Calculated properties

a mean-field microkinetic model on RPBE//rev-vdW-DF2 (worse than guessing on published processes) run on Mo thermal ALD on Mo(111) with MoO₂Br₂ as the precursor and SiH₄ as the co-reactant, doses: 10 Pa for 2 s then 100 Pa for 10 s, with 5 s purges (remark: this model missed its lab check; a real surface may go on oxidising; no growth of Mo, with solid SiO2 favoured; that may be false, as this functional puts deposition too far uphill) finished: net GPC (Mo, 100 °C) = 0.00 atoms/nm², net GPC (Mo, 200 °C) = 0.00 atoms/nm², net GPC (Mo, 300 °C) = 0.00 atoms/nm², net GPC (Mo, 400 °C) = 0.0097 atoms/nm²
a mean-field microkinetic model on rev-vdW-DF2 (worse than guessing on published processes) run on Mo₅Si₃ thermal ALD with alternating MoF₅ and SiH₃N(CH₃)₂ pulses, MoF₅ first, on Si-terminated Mo₅Si₃(110), doses: 10 Pa for 2 s then 100 Pa for 10 s, with 5 s purges (remark: this model missed its lab check; growth from the precursor alone may be false; some by-products' volatility is assumed; saturation is unsure, as dense layers rebuild the surface; no growth of Mo5Si3, with solid C favoured; that may be false, as this functional puts deposition too far uphill; the outcome rests on a by-product's vapour pressure, which is very unsure) finished: net GPC (Mo, 100 °C) = 0.00 atoms/nm², net GPC (Si, 100 °C) = 0.00 atoms/nm²